Crystal & Space group & Functional & Elastic constant C44 [GPa] & Poisson's ratio (Hill average) & Longitudinal speed of sound in a polycrystal [km/s] & Transverse speed of sound in a polycrystal [km/s] & Elastic Debye temperature [K] \\
\hline
TaVCN & P31m, No. 157 & PET-OMat-S (machine-learned potential) & 147.7 & 0.273 & 6.875 & 3.841 & 576.8 \\
Cd$_{3}$BeMg$_{2}$Te$_{6}$ & P3m1, No. 156 & PET-OMat-S (machine-learned potential) & 12.18 & 0.338 & 3.366 & 1.667 & 172.8 \\
Cd$_{5}$Mg$_{2}$Se$_{2}$Te$_{5}$ & R3m, No. 160 & SevenNet-0 (machine-learned potential) & 9.74 & 0.367 & 3.174 & 1.455 & 151.2 \\
CuNi$_{3}$Fe$_{2}$ & P4/mmm, No. 123 & EAM (force field) & 102.2 & 0.311 & 5.063 & 2.651 & 392.7 \\